r2SCAN meta-GGA gives TaN [P-6m2] (WC-type structure, in compression along [2-1-10], other stresses relaxed) (remark: past the first instability in r2SCAN) a shortest Ta–N bond length at peak stress among bonds present in the unstrained crystal of 2.12 angstrom and a maximum Ta–N bond length at peak stress (bonds as defined in the unstrained crystal) of 2.29 angstrom.
optB88-vdW//rev-vdW-DF2 predicts that the surface reaction Ru(C2H5)Cl3_ads → Ru(C2H4)Cl3_ads + H_ads on single-crystal Ru(0001) (remark: the same calculation in rev-vdW-DF2 missed its lab check) has an activation energy (E_a) relative to the adsorbed reactant state of 0.68 eV.
r2SCAN on HSE06 geometries gives the (C_O–C_O) defect complex in α-quartz SiO2 (charge -1, spin 1/2, about C1 symmetry, nucleus: Si with 3 O at 1.63 to 1.66 Å and 1 C at 1.80 Å, 2.83 Å from the atom with the most spin) an atomic spin population (Voronoi partitioning) of 0.036 electrons.
r2SCAN meta-GGA gives the V_Sc–O complex in Al3Sc [Pm-3m] (O coordinated by 3 Al) a minimum O-Al distance of 1.79 angstrom, a distance from O to the nearest occupied ideal Al lattice site of 1.74 angstrom and an off-centre distance of O from the nearest Sc vacancy site of 1.9 angstrom.
ωB97M(2) with measured sublimation enthalpies and rev-vdW-DF2's formation energy of the solid predicts that the overall reaction 2 RuCl4(g) + 14 SiH2I2(g) → Ru2Si3(s) + 7 SiI4(g) + 4 SiCl2(g) + 14 H2(g) (remark: the same calculation in ωB97M-V missed its lab check) has a 298 K reaction enthalpy of -8.80 eV.
rev-vdW-DF2 gives an ordered monolayer of the thiol C6H5F9S (R-SH → RS* + H*, R = 1H,1H,2H,2H-perfluorohexyl, H* on a surface anion) on bare monoclinic WO3(001) substrate (molecules packed at 3.69 per nm², 2 to a cell) (remark: protons moved, so the layer isn't quite the equation's product) a tail gauche bond count of 0 per cell, an average number of bonds formed with the substrate of 1 per molecule and a mean bond length between adsorbate S and surface W of 2.84 angstrom.
optB88-vdW//r2SCAN+rVV10 predicts that the reaction Ru(tmm)(CO)3 → C7H5O3Ru* + H* (by C-H scission; Ru(tmm)(CO)3 = tricarbonyl(trimethylenemethane)ruthenium) at a full inhibitor layer of butanethiol (bound by BuSH → C4H9* + S* + ½ H2; 2.7 per nm²), less one molecule per cell, on clean tungsten (110) surface (supercell area of 1.48 nm²) (remark: not checked against measurements; no path to this product was searched; other bonds change too; the inhibitors move aside, over an unknown barrier) has an adsorbed-product state energy with respect to the isolated reactants of -3.56 eV.
rev-vdW-DF2 gives substitutional Mo at a top-layer Sc site of the Sc-terminated ScSi(010) surface (axes c < a < b) a Δz of Mo from the topmost clean-surface atoms (positive outward) of -0.40 angstrom, a Mo offset from the lattice site of 0.40 angstrom, a distance between Mo and the closest Si atom of 2.63 angstrom, a distance between Mo and the closest Sc atom of 2.88 angstrom, a QTAIM charge of Mo of 0.05 e and a maximum atomic displacement d_max in the host of 0.08 angstrom.
DFT-LDA predicts that planar-constrained hexagonal h-GaN with 41.7% of the cations replaced by Y (fully relaxed, single Ga28Y20N48 SQS) (remark: not checked against measurements) has an energy relative to the wurtzite-type (B4) structure of 165.0 meV per formula unit.
HSE06 + transition-state theory with r2SCAN prefactors predicts that an O vacancy in amorphous InGaZnO4 of low density (5.53 g/cm³) (mean over samples) (remark: a learned potential made the glass; not checked against measurements) has a diffusion activation energy of the defect (charge state +2, 100–400 °C) of 1.39 eV.
rev-vdW-DF2 predicts that the conversion of Mo(NH)(OH)* and H* to Mo(NH)* and H2O* on the mixed Mo–N termination of β-Mo2N(001) (remark: this method missed its lab check; probably too high; only an estimate, as no saddle converged) has a ΔE‡ from the separately adsorbed reactants of 2.79 eV.
HSE06 hybrid DFT predicts that W_i in 4H-SiC (4H polytype, charge +1, spin 1/2, about C3v symmetry, nucleus: Si with 4 C at 1.83 to 1.88 Å, 3.99 Å from the atom with the most spin, mean of 3 alike) (remark: the isotropic part lacks core polarization) has a ²⁹Si principal hyperfine coupling constant (smallest in magnitude) of 3.14 MHz, a ²⁹Si principal hyperfine coupling constant (intermediate in magnitude) of 4.19 MHz and a ²⁹Si principal hyperfine coupling constant of largest magnitude of 4.74 MHz.
transition-state theory on r2SCAN+rVV10 gives one He atom in glassy Zr2Al2O7 (at the bottleneck of one simulation cell, within a ring of 1 Al, 3 Zr and 4 O, centered 1.63 Å from the nearest atom of the unperturbed glass, shortest contact He···O 1.90 Å) (remark: not checked against measurements; a learned potential made the glass; uncertain by an order of magnitude or more; a real film may be far more permeable) a decimal logarithm of the permeability P (mol m⁻¹ s⁻¹ Pa⁻¹) of that simulation cell in the dilute-gas limit at 25 °C of -47.3, a decimal logarithm of the permeability P (mol m⁻¹ s⁻¹ Pa⁻¹) of that simulation cell in the dilute-gas limit at 200 °C of -34.8 and a decimal logarithm of the permeability P (mol m⁻¹ s⁻¹ Pa⁻¹) of that simulation cell in the dilute-gas limit at 400 °C of -28.5.
ωB97M-V/C-PCM//B3LYP-D4 gives the aqueous cleavage of the Ge-O bond of GeCl2(OH)-OGeH3 (a cluster model of GeO2) by HF2⁻ (3 further explicit waters, etchant at 1 mol/L, an alternative to the lowest path found, associative path) (remark: this method missed its lab check) a Gibbs free energy of activation ΔG‡ at 25 °C for the greatest climb from the reactants or any previously reached minimum of 29.7 kJ mol⁻¹.
rev-vdW-DF2//r2SCAN+rVV10 predicts that the etch step (*Si)SiH2Cl + H2O(g) → *SiH + SiH2Cl(OH)(g) (H2O breaking the last Si-Si back bond) on Si(111) with one H on each top Si atom (cell area 1.15 nm²) (remark: r2SCAN+rVV10 missed its lab check on barriers) has an intrinsic activation energy (relative to the adsorbed reactant) of 1.31 eV, a transition-state energy relative to the separated reactants of 1.12 eV, a barrier for the reverse step, starting from the adsorbed products of 1.90 eV and a largest cumulative energy rise from any state to a later one on the reaction and desorption pathway of 1.31 eV.
r2SCAN+rVV10//rev-vdW-DF2 gives the reaction CH3CCCCH3* + O* → CH3CCCCH2* + OH* on Mo(110) (remark: not checked against measurements) a reaction energy with each species adsorbed separately of 1.02 eV.